Simulation summary

a-In–Ga–Zn–O with cation ratio In:Ga:Zn = 1:1:4, O atom (bonded to 2 Ga and 1 Zn; 3.82 Å from the defect) at an O vacancy with one H 4.2 Å away (charge -1; as H on metal; the missing O was bonded to 1 In and 3 Zn; the metals nearest to the vacant site are Ga at 1.5 Å, In at 1.8 Å, Zn at 2.5 Å, Zn at 2.6 Å and Zn at 3.3 Å) by r²SCAN (remark: such values missed their lab check; a learned potential made the glass; metals trap two of the electrons, and in HSE06 such forms are almost never as stable as charge +1) -> nuclear quadrupole coupling constant C_Q of ¹⁷O 5.41 MHz, quadrupole asymmetry parameter η 0.33
non-crystalline In-Zn oxide of metal composition In:Zn = 1:5, Zn atom (bonded to 4 O; 3.88 Å from the defect) at an O vacancy holding two H (charge 0; as two H on metals; the missing O was bonded to 4 Zn; nearest metals Zn at 1.9 Å, Zn at 1.9 Å, Zn at 2.3 Å, Zn at 2.4 Å and Zn at 3.1 Å) by r²SCAN (remark: not checked against measurements; a learned potential made the glass; with the core hole its sign may differ) -> initial-state zinc 1s core-electron binding energy minus its mean value in the film without defects -0.21 eV, initial-state Zn 1s core-level shift (CLS) from the same atom's binding energy in the pristine structure -0.20 eV
bulk solid NiF₂ in P42/mnm, etch reaction NiF2(s) + H(Me2amd)(g) → NiF(Me2amd)(g) + HF(g) (Me2amd = N,N'-dimethylacetamidinate) by rev-vdW-DF2//r2SCAN+rVV10 (remark: only r2SCAN+rVV10 has a lab check's verdict) -> net reaction energy per atom removed 2.03 eV
a free-standing (110) film of 4 cation layers cut from α-PbO2-type (Pbcn) TiO2, indexed on a 4.5 × 5.5 × 4.9 Å cell, with 3 H2O taken up on each face per 35 Å² cell by r2SCAN+rVV10 (remark: this method missed its lab check) -> surface energy σ (mean of both faces, relative to the crystal and free H2O at 0 K) -0.34 J m-2, adsorption energy per H₂O relative to the bare film (negative if favorable) -1.252 eV